Crystal & Symmetry & Method & Result \\
\hline
monoclinic CeCm$_{3}$(PO$_{4}$)$_{4}$ & Cm & r2SCAN+U & nearest-neighbour bond length d(P–O) 1.54 Å; d$_{NN}$(Cm–O) 2.40 Å; nearest-neighbour bond length d(Ce–O) 2.42 Å \\
triclinic C$_{16}$H$_{13}$ClN$_{2}$S & P$\bar{1}$ & r2SCAN+rVV10 & nearest-neighbour bond length d(C–H) 1.08 Å; nearest-neighbour bond length d(C–N) 1.16 Å; shortest C–C distance 1.37 Å; nearest-neighbour bond length d(C–S) 1.72 Å; nearest-neighbour bond length d(C–Cl) 1.74 Å \\
tetragonal Al$_{3}$HfSc$_{12}$ & P4/mmm & r²SCAN & shortest Sc–Sc distance 3.09 Å; nearest-neighbour bond length d(Sc–Al) 3.12 Å; nearest-neighbour bond length d(Sc–Hf) 3.16 Å \\
orthorhombic AlTmS$_{3}$ & Ama2 & r2SCAN+rVV10 & nearest-neighbour bond length d(Al–S) 2.21 Å; nearest-neighbour bond length d(Tm–S) 2.62 Å \\
monoclinic U$_{2}$PaNa$_{2}$Se$_{6}$ & C2/m & r2SCAN+rVV10 & nearest-neighbour bond length d(Pa–Se) 2.87 Å; nearest-neighbour bond length d(U–Se) 2.93 Å; nearest-neighbour bond length d(Na–Se) 3.01 Å \\
orthorhombic NpSc$_{2}$PdO$_{8}$ & Cmmm & r²SCAN & nearest-neighbour bond length d(Pd–O) 1.99 Å; nearest-neighbour bond length d(Np–O) 2.02 Å; nearest-neighbour bond length d(Sc–O) 2.02 Å \\
rhombohedral ZnZrF$_{6}$ (zinc hexafluorozirconate) & R$\bar{3}$ & r²SCAN & nearest-neighbour bond length d(Zn–F) 2.02 Å; nearest-neighbour bond length d(Zr–F) 2.02 Å \\
orthorhombic AgRb$_{2}$AsS$_{4}$ & Fddd & r2SCAN+rVV10 & nearest-neighbour bond length d(As–S) 2.18 Å; nearest-neighbour bond length d(Ag–S) 2.61 Å; nearest-neighbour bond length d(Rb–S) 3.36 Å \\
triclinic W$_{2}$U$_{11}$Li$_{8}$Na$_{2}$O$_{44}$ & P$\bar{1}$ & r²SCAN & nearest-neighbour bond length d(W–O) 1.74 Å; nearest-neighbour bond length d(U–O) 1.82 Å; nearest-neighbour bond length d(Li–O) 1.99 Å; nearest-neighbour bond length d(Na–O) 2.47 Å \\
monoclinic SbCl$_{5}$ (antimony pentachloride) & P2$_{1}$/c & r2SCAN+rVV10 & nearest-neighbour bond length d(Sb–Cl) 2.32 Å \\
Mg2Ir2Sn & C2/c & r²SCAN & shortest Ir–Ir distance 2.46 Å; nearest-neighbour bond length d(Ir–Sn) 2.59 Å; nearest-neighbour bond length d(Mg–Ir) 2.75 Å \\
rhombohedral NiCr$_{3}$O$_{6}$H$_{6}$Cl$_{2}$ & R$\bar{3}$m & r2SCAN+U & nearest-neighbour bond length d(O–H) 0.97 Å; nearest-neighbour bond length d(Cr–O) 2.06 Å; nearest-neighbour bond length d(Ni–O) 2.09 Å; nearest-neighbour bond length d(H–Cl) 2.12 Å \\
orthorhombic FeYC & Imma & r²SCAN & nearest-neighbour bond length d(Fe–C) 1.90 Å; nearest-neighbour bond length d(Y–C) 2.47 Å \\
Tl2Ho2USe6 & C2/m & r2SCAN+rVV10 & nearest-neighbour bond length d(Ho–Se) 2.84 Å; nearest-neighbour bond length d(U–Se) 2.84 Å; nearest-neighbour bond length d(Tl–Se) 3.28 Å \\
tetragonal Pd$_{2}$BiF$_{11}$ & I4/mcm & r²SCAN & nearest-neighbour bond length d(Pd–F) 1.83 Å; nearest-neighbour bond length d(Bi–F) 2.35 Å \\
monoclinic Co$_{2}$TaB$_{2}$ & P2$_{1}$/m & r²SCAN & nearest-neighbour bond length d(Co–B) 1.92 Å; nearest-neighbour bond length d(Ta–B) 2.44 Å \\